formula; system; method; remark; result
polar orthorhombic (Pca21) ZrO₂ with Sr on 3.12% of the cation sites and compensating vacancies on 1.56% of the O sites; Zr₃₁SrO₆₃ SQS (one configuration), (001) film strained biaxially by -1%, collective polarization reversal, o-t-o path; HSE06 on r2SCAN+rVV10 geometries; -; theoretical electronic band gap (at the transition state) 5.30 eV
non-polar orthorhombic (Pbcn) HfO2 with Sr on 6.25% of the cation sites and compensating vacancies on 3.12% of the O sites, with the dopants filling adjacent cation planes in turn, normal to the polar phase's b axis; relaxed lattice, Hf₃₀Sr₂O₆₂ simulation cell; HSE06 on r2SCAN+rVV10 geometries; not checked against measurements; theoretical electronic band gap (counting any defect levels) 5.18 eV
aluminum and tantalum co-doped Hf₀.₅Zr₀.₅O₂, monoclinic P21/c polymorph, 6.25% and 6.25% of cation sites respectively; -2% biaxial strain relative to the polar phase's (001) plane, lowest-energy orientation for this phase, one Hf₁₄Zr₁₄Al₂Ta₂O₆₄ SQS cell; DFT (PBEsol); not checked against measurements; theoretical electronic band gap (counting any defect levels) 3.51 eV
perovskite SrTiO3 with 2 La for Sr and 1 Sr vacancy in 8 formula units; lowest arrangement found, stress-free, space group P-4m2; DD-PBE0 on r2SCAN+rVV10 geometries; not checked against measurements; theoretical electronic band gap 3.55 eV
polar orthorhombic (Pca21) HfO2 with Lu on 12.5% of the cation sites and Nb on 12.5% of the cation sites; stress-free, one quasi-random Hf24Lu4Nb4O64 cell, uniform polarization reversal with oxygen crossing the cation planes, through Pbcm; HSE06 on r2SCAN+rVV10 geometries; -; theoretical electronic band gap (at the transition state) 4.53 eV
orthorhombic Pca2_1 HfO₂ doped with Si on 6.25% of the cation sites, with uncompensated vacancies on 1.56% of the O sites; zero external stress, random alloy modelled by one Hf₃₀Si₂O₆₃ SQS; DFT (PBEsol); not checked against measurements; theoretical electronic band gap (counting any defect levels) 1.36 eV
zinc blende ZnO with Cd on 50% of the cation sites; stress-free, one quasi-random Zn24Cd24O48 cell; DFT (PBEsol); the same calculation in HSE06 missed its lab check; theoretical electronic band gap (counting any defect levels) 0.00 eV
polar orthorhombic (Pca21) HfO2 with Pb on 3.12% of the cation sites and compensating vacancies on 1.56% of the O sites; stress-free, one quasi-random Hf31PbO63 cell, uniform polarization reversal with oxygen crossing the cation planes, through Pbcm; HSE06 on r2SCAN+rVV10 geometries; -; theoretical electronic band gap (at the transition state) 4.30 eV
cubic rocksalt (B1) GaN with magnesium and zirconium substituting 25% and 25% of the cations, respectively; zero external stress, random alloy modelled by one Ga₂₄Mg₁₂Zr₁₂N₄₈ SQS; HSE06 on r2SCAN+rVV10 geometries; this method missed its lab check; theoretical electronic band gap (counting any defect levels) 2.68 eV
polar orthorhombic (Pca21) ZrO2 with uncompensated vacancies on 4.69% of the O sites; stress-free, Zr32O61 cell, uniform polarization reversal through the tetragonal structure; HSE06 on r2SCAN+rVV10 geometries; -; theoretical electronic band gap (at the transition state) 1.97 eV
tetragonal (P42/nmc) Hf0.5Zr0.5O2 with La on 6.25% of the cation sites, compensating vacancies on 1.56% of the O sites and uncompensated vacancies on 1.56% of the O sites; stress-free, one quasi-random Hf15Zr15La2O62 cell; r2SCAN+rVV10; "not checked against measurements; the tetragonal cell is distorted, and is tetragonal only on average"; theoretical electronic band gap (counting any defect levels) 1.33 eV
wz-AlN with a cation-site Sc concentration of 16.7%; (0001) thin film, +2% epitaxial strain, one Al₄₀Sc₈N₄₈ SQS supercell, lowest unconstrained path found for ferroelectric switching of 48 f.u.; HSE06 on r2SCAN+rVV10 geometries; -; theoretical electronic band gap (at the transition state) 4.26 eV
polar orthorhombic (Pca21) Hf₀.₅Zr₀.₅O₂ with La on 6.25% of the cation sites and compensating vacancies on 1.56% of the O sites; -3% biaxial strain relative to the polar phase's (111) plane, lowest-energy orientation for this phase, one Hf₁₅Zr₁₅La₂O₆₃ SQS cell; HSE06 on r2SCAN+rVV10 geometries; not checked against measurements; theoretical electronic band gap (counting any defect levels) 5.26 eV
monolayer HfSe2 on a polar monolayer of α-In2Se3-type Ga2Se3; 1×1 on 1×1 cells, the polar layer strained to fit, the polar layer's dipole towards HfSe2, which lies on its fourfold side; HSE06 on r2SCAN+rVV10 geometries; not checked against measurements; theoretical electronic band gap 0.41 eV
polar orthorhombic (Pca21) ZrO2 with Al on 6.25% of the cation sites, Ga on 6.25% of the cation sites and compensating vacancies on 3.12% of the O sites; stress-free, one quasi-random Zr28Al2Ga2O62 cell, lowest unconstrained path found for polarization reversal in 32 formula units; HSE06 on r2SCAN+rVV10 geometries; "the polar phase is strongly distorted; the saddle is unconfirmed"; theoretical electronic band gap (at the transition state) 5.16 eV
a (101) superlattice of rutile TiO2 and HfO2; 2 and 1 cation planes in turn, stress-free, space group P21/c; DD-PBE0 on r2SCAN+rVV10 geometries; "not checked against measurements; the rutile cell can't hold a distortion that may lower it"; theoretical electronic band gap 3.53 eV